Computed values

Calculations on the (100) surface plane of La3Sc (space group Imm2) (d_slab = 5.4 Å) with AM05 yield a work function of 2.0 eV. Calculations on PdSi2Ti (space group Pmn2_1) with MACE-MPA-0 (machine-learned potential) yield a bulk modulus of 141 GPa.